Simulation summary

Calculations on the (111) surface plane of GaRh3 (space group Pm-3m, #221) (8.8 Å film) with DFT (PBEsol) yield a D(E) averaged from about 0.2 eV below to about 0.2 eV above EF of 1.232 states/eV per atom.

With DFT (PBEsol), we obtain for the (110) surface plane of Zn3CaGe2 (space group C2/m, #12) (7.8 Å film) a D(E) averaged from about 0.2 eV below to about 0.2 eV above EF of 0.236 states/eV per atom.

With HSE06 hybrid DFT, we obtain for the (110) surface of Y2NiIn (space group P4/mmm) (7.2 Å film) a D(E) averaged from about 0.2 eV below to about 0.2 eV above EF of 0.677 states/eV per atom.

Calculations on Mn3Cr2V (space group P4/mmm, #123) with HSE06 hybrid DFT yield a D(E) averaged from about 0.2 eV below to about 0.2 eV above EF of 0.875 states/eV per atom.

Calculations on the (0001) surface plane of Pb3Ba (space group R-3m, #166) (5.7 Å film) with r2SCAN meta-GGA yield a D(E) averaged from about 0.2 eV below to about 0.2 eV above EF of 0.490 states/eV per atom.

Calculations on the (110) surface of Ru4RhPt3 (space group P4mm) (5.7 Å film) with DFT-LDA yield a D(E) averaged from about 0.2 eV below to about 0.2 eV above EF of 1.317 states/eV per atom.

With HLE17, we obtain for a (001) film of TaMo (about 11 Å thick ({110} on the underlying cubic axes), with W for the outermost Ta) a D(E) averaged from about 0.2 eV below to about 0.2 eV above EF of 0.727 states/eV per atom.

With MS0, we obtain for a (100) film of Cu2CeSi2 (about 8 Å thick) a D(E) averaged from about 0.2 eV below to about 0.2 eV above EF of 1.154 states/eV per atom.

With r2SCAN meta-GGA, we obtain for the (10-10) surface plane of NiCa6As2 (space group P-62m, #189) (13.6 Å film) a D(E) averaged from about 0.2 eV below to about 0.2 eV above EF of 0.447 states/eV per atom.

With DFT (PBEsol), we obtain for the (110) surface plane of AlIrFeNb (space group F-43m, #216) (4.3 Å film) a D(E) averaged from about 0.2 eV below to about 0.2 eV above EF of 0.683 states/eV per atom and a largest local magnetic moment (spin contribution) of 0.000 Bohr magnetons.

With HSE06 hybrid DFT, we obtain for the (11-20) surface of Ti2AgCu3 (space group P3m1) (4.0 Å film) a D(E) averaged from about 0.2 eV below to about 0.2 eV above EF of 0.558 states/eV per atom.

Calculations on a (110) film of AgIr2Mg3 (about 11 Å thick (on the ordered crystal's own axes)) with WC yield a D(E) averaged from about 0.2 eV below to about 0.2 eV above EF of 0.471 states/eV per atom.